* GdHfB₄ (P6/mmm, hexagonal): r2SCAN density 9.48 g/cm³, energy above competing phases 10 meV/atom, cohesive energy 6.67 eV/atom, states at Fermi level 0.19 per eV per atom
* Sc₃HfSi₈ (Pmm2, orthorhombic): r2SCAN density 4.47 g/cm³, energy above competing phases 48 meV/atom, cohesive energy 5.18 eV/atom, states at Fermi level 0.29 per eV per atom
* geikielite (MgTiO₃): PBEsol density 3.91 g/cm³, energy above competing phases -20 meV/atom; vs expt.: density = 4.05 g/cm³ (geikielite, natural mineral, specific gravity)
* Ba₆NiCu (P3̄1c, trigonal): r2SCAN density 3.90 g/cm³, cohesive energy 2.56 eV/atom, states at Fermi level 0.69 per eV per atom
* Ca₃Ni₂In₃ (C2/m, monoclinic): r2SCAN density 5.10 g/cm³, energy above competing phases 25 meV/atom, cohesive energy 3.25 eV/atom, states at Fermi level 0.45 per eV per atom
* K₃Sc(PO₄)₂ (P3̄m1, trigonal): r2SCAN+rVV10 density 3.06 g/cm³, energy above competing phases 6 meV/atom, cohesive energy 5.45 eV/atom
* Sc₂CuSi (P2₁/m, monoclinic): r2SCAN density 4.17 g/cm³, energy above competing phases 36 meV/atom, cohesive energy 4.73 eV/atom, states at Fermi level 0.61 per eV per atom
* Sc₅N₄ (C2/m, monoclinic): r2SCAN density 4.04 g/cm³, energy above competing phases 3 meV/atom, cohesive energy 6.32 eV/atom, states at Fermi level 0.22 per eV per atom
* wurtzite AlN (P63mc): r2SCAN density 3.28 g/cm³, energy above competing phases -1634 meV/atom, cohesive energy 5.83 eV/atom; vs expt.: density = 3.26 g/cm³ (point group 6mm), cohesive energy = 266 kcal/mol, or 5.77 eV per atom (atomization energy per formula unit)
* SrRh₂As₂ (I4/mmm, tetragonal): r2SCAN density 7.38 g/cm³, energy above competing phases 8 meV/atom, cohesive energy 4.57 eV/atom, states at Fermi level 0.60 per eV per atom
* HfNb2C3 (Immm): r2SCAN density 9.54 g/cm³, cohesive energy 7.81 eV/atom, states at Fermi level 0.289 per eV per atom
* YHf₃N (Pmn2₁, orthorhombic): r2SCAN density 10.54 g/cm³, energy above competing phases 119 meV/atom, cohesive energy 6.32 eV/atom, states at Fermi level 0.59 per eV per atom
* Pd₂Si (P6̄2m, hexagonal): r2SCAN density 9.44 g/cm³, energy above competing phases -102 meV/atom, cohesive energy 4.97 eV/atom, states at Fermi level 0.19 per eV per atom; vs expt.: density = 9.59 g/cm³
* PuNi₂Ga (Pmma, orthorhombic): r2SCAN density 11.04 g/cm³, energy above competing phases 1 meV/atom, cohesive energy 4.28 eV/atom, states at Fermi level 0.61 per eV per atom
* BeSiAsP (Cc, monoclinic): r2SCAN density 3.34 g/cm³, energy above competing phases 4 meV/atom
* half-Heusler YPdBi: r2SCAN+rVV10 density 9.10 g/cm³, energy above competing phases -137 meV/atom, cohesive energy 4.83 eV/atom
* Nb₃O (R3̄c, rhombohedral): r2SCAN+rVV10 density 8.28 g/cm³, energy above competing phases 132 meV/atom, cohesive energy 6.79 eV/atom, states at Fermi level 0.62 per eV per atom
* Hf8C3N2 (C2/m): r2SCAN density 12.88 g/cm³, energy above competing phases 18 meV/atom, cohesive energy 7.61 eV/atom, states at Fermi level 0.37 per eV per atom
* alpha-Ga: r2SCAN density 6.03 g/cm³, cohesive energy 2.84 eV/atom, states at Fermi level 0.162 per eV per atom; vs expt.: density = 5.91 g/cm³ (face-centred orthorhombic, 293 K), cohesive energy = 2.81 eV per atom (0 K)
* LaFeTeO₆ (P3̄1c, trigonal): r2SCAN+U density 5.67 g/cm³, energy above competing phases -24 meV/atom
* CaPt₅ (P6/mmm, hexagonal): r2SCAN density 15.50 g/cm³, energy above competing phases -27 meV/atom, cohesive energy 5.67 eV/atom, states at Fermi level 0.52 per eV per atom
* Th3CoSi2 (Pnma): r2SCAN density 9.56 g/cm³, energy above competing phases 3 meV/atom, cohesive energy 5.91 eV/atom, states at Fermi level 0.61 per eV per atom
* Cu₁₆Fe₈RhSi₇Se₃₂ (C2, monoclinic): r2SCAN density 5.29 g/cm³, energy above competing phases 57 meV/atom, cohesive energy 3.77 eV/atom, states at Fermi level 0.00 per eV per atom
* Nb2Au3 (I4/mmm): r2SCAN density 14.78 g/cm³, energy above competing phases 33 meV/atom, cohesive energy 4.73 eV/atom, states at Fermi level 0.66 per eV per atom